SCAN run on rocksalt TbAs, -1.5% biaxial strain parallel to (001) finished: calculated band gap = 0.00 eV